First-principles data

* intermetallic PdPt₂Ag (P4/mmm): r²SCAN formation enthalpy -0.01 eV/atom
* iron gallium fluoride (FeGaF₅) (Immm): r²SCAN+U hydrostatic pressure coefficient of the energy gap 22.3 meV/GPa, computed dE_g/d ln V -2.29 eV, computed hydrostatic deformation potential of the lowest direct gap (dE/d ln V) -2.29 eV, fractional change in magnetic moment per fractional change in volume 0.01, bulk modulus (K) 103 GPa